First-principles data

GGA-PBE gives zinc-blende InSb (remark: doubtful) a polycrystalline longitudinal sound velocity of 3.232 km s⁻¹, a shear sound speed (polycrystalline) of 1.617 km s⁻¹ and a θ_D from the mean sound velocity of 162.3 K. When InSb (F-43m) is measured, the longitudinal speed of sound is 3.4 km/s, the transverse speed of sound is 1.91 km/s (293 K) and the Debye temperature is 202 K. MACE-MPA-0+D3(BJ) (machine-learned potential) predicts that a sheet of W2SSe3 [P21/m] (1 layer) has a cleavage energy E_cl of 0.49 J m⁻². GGA-PBE predicts that NbVAs4 [Cm] has a softest optical mode frequency at q = 0 (negative if unstable) of 123.5 cm^-1. HSE06 hybrid DFT predicts that marcasite-type RuP2 has a calculated widest band gap in the vicinity of the Fermi level of 1.181 eV and a calculated energy of the lowest unoccupied state relative to the highest occupied state of 1.181 eV. In the lab, it shows an optical gap of 1.0 eV (298 K, approximate, sintered sample, diffuse reflectance).